gaseous Ti(CF3)(OMe)3, name: trimethoxo(trifluoromethyl)titanium | ωB97M-V//ωB97X-D3(BJ) | Ti 3d character of the excess-electron orbital in the relaxed anion: 83 % | O 2p character of the excess-electron orbital in the relaxed anion: 6 % | fraction of the relaxed anion's excess-electron orbital outside the occupied free-atom shells: 8 % | root-mean-square (RMS) radius of the orbital occupied by the extra electron in the geometry-optimized anion: 1.2 Å
gaseous TiH2, name: titanium dihydride | ωB97M-V//ωB97X-D3(BJ) (remark: a ground state's spin is unsure) | Ti 3d character of the excess-electron orbital in the relaxed anion: 97 % | root-mean-square (RMS) radius of the orbital occupied by the extra electron in the geometry-optimized anion: 1.1 Å